Calculated properties

Mg/Ta co-substituted wurtzite AlN with cation-site fractions of 16.7% Mg and 8.33% Ta, (0001) film, equibiaxial strain +2%, one SQS realization, cell contents Al36Mg8Ta4N48
functional: r²SCAN
remark: the same calculation in r2SCAN+rVV10 missed its lab check
high-frequency dielectric constant perpendicular to the c axis: 4.59
high-frequency dielectric constant parallel to the c axis: 4.84

wurtzite Al0.75Sc0.25N with 16.7% Y on the cation sublattice, (0001) film, equibiaxial strain +3%, one SQS realization, cell contents Al28Sc12Y8N48
functional: GGA-PBEsol
remark: the same calculation in r2SCAN+rVV10 missed its lab check
high-frequency dielectric constant perpendicular to the c axis: 5.80
high-frequency dielectric constant parallel to the c axis: 6.18

wurtzite Al0.83Sc0.17N with charge-compensating vacancies on 2.08% of cation sites and 2.08% of N sites, zero stress, one Al39Sc8N47 special quasirandom structure (SQS)
functional: GGA-PBEsol
remark: the same calculation in r2SCAN+rVV10 missed its lab check
high-frequency dielectric constant perpendicular to the c axis: 5.12
high-frequency dielectric constant parallel to the c axis: 5.37

Zn/Si co-substituted wurtzite AlN with cation-site fractions of 25% Zn and 25% Si, zero stress, one Al24Zn12Si12N48 special quasirandom structure (SQS)
functional: LDA
remark: the same calculation in r2SCAN+rVV10 missed its lab check
high-frequency dielectric constant perpendicular to the c axis: 4.92
high-frequency dielectric constant parallel to the c axis: 5.12